Computed values

F6 Hg3 Si1 Te2 in C2/m
functional: r2SCAN+rVV10 shifted to the HSE06 gap
zero-frequency electronic refractive index: 2.35
ε$_∞$: 5.51
589 nm refractive index: 2.55
long-wavelength birefringence: 0.273
birefringence at a wavelength of 589 nm: 0.354
Abbe number V$_d$: 8.4

Ba1 Cu2 S3 Se1 Sn1 in P1
functional: r2SCAN+rVV10 shifted to the HSE06 gap
zero-frequency electronic refractive index: 2.55
ε$_∞$: 6.52
589 nm refractive index: 2.95
long-wavelength birefringence: 0.365
birefringence at a wavelength of 589 nm: 0.675
direct absorption onset at α = 1 μm⁻¹: 2.02 eV

La1 Na3 Np2 Te6 in C2/m
functional: r2SCAN+rVV10 shifted to the HSE06 gap
zero-frequency electronic refractive index: 2.61
ε$_∞$: 6.79
589 nm refractive index: 3.13
long-wavelength birefringence: 0.286
birefringence at a wavelength of 589 nm: 0.783
direct absorption onset at α = 1 μm⁻¹: 1.92 eV

Rb2ZnBr4 in P21/c
functional: r2SCAN+rVV10 shifted to the HSE06 gap
zero-frequency electronic refractive index: 1.72
ε$_∞$: 2.96
589 nm refractive index: 1.75
long-wavelength birefringence: 0.016
birefringence at a wavelength of 589 nm: 0.017
Abbe number V$_d$: 35

Mn2 O6 Sc1 Ta1 in P2$_1$/c
functional: r2SCAN+U shifted to the HSE06 gap
zero-frequency electronic refractive index: 2.11
ε$_∞$: 4.45
589 nm refractive index: 2.16
long-wavelength birefringence: 0.033
birefringence at a wavelength of 589 nm: 0.036
Abbe number V$_d$: 29

Er1 Li3 Se6 Tb2 in C2/m
functional: r2SCAN shifted to the HSE06 gap
zero-frequency electronic refractive index: 2.47
ε$_∞$: 6.11
589 nm refractive index: 2.64
long-wavelength birefringence: 0.110
birefringence at a wavelength of 589 nm: 0.150
direct absorption onset at α = 1 μm⁻¹: 3.49 eV

Bi1 H3 La2 in C2/m
functional: r2SCAN shifted to the HSE06 gap
zero-frequency electronic refractive index: 3.56
ε$_∞$: 12.7
589 nm refractive index: 3.97
long-wavelength birefringence: 0.132
birefringence at a wavelength of 589 nm: 1.575
direct absorption onset at α = 1 μm⁻¹: 1.12 eV

sodium sulfite in P$\bar{3}$
functional: r2SCAN shifted to the HSE06 gap
zero-frequency electronic refractive index: 1.60
ε$_∞$: 2.57
589 nm refractive index: 1.62
long-wavelength birefringence: 0.086
birefringence at a wavelength of 589 nm: 0.090
Abbe number V$_d$: 53
measured: refractive index 1.565

Cs3 P2 S8 Sm1 in P2$_1$/c
functional: r2SCAN+rVV10 shifted to the HSE06 gap
zero-frequency electronic refractive index: 2.09
ε$_∞$: 4.36
589 nm refractive index: 2.16
long-wavelength birefringence: 0.056
birefringence at a wavelength of 589 nm: 0.069
Abbe number V$_d$: 20

Br5 Rb1 Tl4 in Immm
functional: r2SCAN+rVV10 shifted to the HSE06 gap
zero-frequency electronic refractive index: 2.08
ε$_∞$: 4.31
589 nm refractive index: 2.18
long-wavelength birefringence: 0.016
birefringence at a wavelength of 589 nm: 0.025
Abbe number V$_d$: 14

Ba2TmO3Cl in P4/nmm
functional: r2SCAN shifted to the HSE06 gap
zero-frequency electronic refractive index: 1.87
ε$_∞$: 3.50
589 nm refractive index: 1.90
long-wavelength birefringence: 0.034
birefringence at a wavelength of 589 nm: 0.036
Abbe number V$_d$: 43

Ce1 Rb3 S6 Sc2 in C2/m
functional: r2SCAN+rVV10 shifted to the HSE06 gap
zero-frequency electronic refractive index: 2.06
ε$_∞$: 4.26
589 nm refractive index: 2.13
long-wavelength birefringence: 0.093
birefringence at a wavelength of 589 nm: 0.114
direct absorption onset at α = 1 μm⁻¹: 2.73 eV

Ba1 F8 Na2 U1 in P1
functional: r2SCAN+U shifted to the HSE06 gap
zero-frequency electronic refractive index: 1.48
ε$_∞$: 2.19
589 nm refractive index: 1.49
long-wavelength birefringence: 0.026
birefringence at a wavelength of 589 nm: 0.028
Abbe number V$_d$: 75

Cl6 Hg1 Pd1 Tl2 in C2/m
functional: r2SCAN+rVV10 shifted to the HSE06 gap
zero-frequency electronic refractive index: 2.07
ε$_∞$: 4.30
589 nm refractive index: 2.18
long-wavelength birefringence: 0.068
birefringence at a wavelength of 589 nm: 0.090
Abbe number V$_d$: 10

ScPaGe2O8 in I-4m2
functional: r2SCAN shifted to the HSE06 gap
zero-frequency electronic refractive index: 1.96
ε$_∞$: 3.84
589 nm refractive index: 2.00
long-wavelength birefringence: 0.063
birefringence at a wavelength of 589 nm: 0.066
Abbe number V$_d$: 35

CsCuC2 in P42/mmc
functional: r2SCAN shifted to the HSE06 gap
zero-frequency electronic refractive index: 1.86
ε$_∞$: 3.46
589 nm refractive index: 1.98
long-wavelength birefringence: 0.290
birefringence at a wavelength of 589 nm: 0.393
Abbe number V$_d$: 7.8